TaWB2 in Amm2, No. 38 was studied in DFT-r2SCAN, where its formation energy equals -0.64 eV/atom.